Calculated properties

PBEsol on HSE06 geometries run on β-Si3N4 (P63/m), Al on Si's site next to C on Si's site, charge 0, spin 1/2, about C1 symmetry, nucleus: N with 2 Si at 1.71 Å and 1 Al at 1.84 Å, 2.71 Å from the atom with the most spin finished: ¹⁴N Fermi contact hyperfine constant = 9.94 MHz, ¹⁴N dipolar HFCC A_dip (A∥ = A_iso + 2A_dip) = 8.74 MHz, ¹⁴N quadrupole coupling constant e²qQ/h = 0.71 MHz, spin density integrated over the atom's Voronoi cell = 0.169 electrons